Simulation summary

1. Cs$_{4}$PdNiAs$_{4}$ (cesium palladium nickel arsenide) (C2/m): PBEsol volume 31.9 Å³ per atom
2. CoNi$_{3}$Ge$_{2}$Si$_{2}$ (Pm): PET-OMat-S (machine-learned potential) volume 12.8 Å³ per atom